Calculations on K3NaTe2O6 (space group P-3, no. 147) with PBEsol yield a directional harmonic mean hole mass ⟨1/m_h*⟩⁻¹ of 1.927 m₀.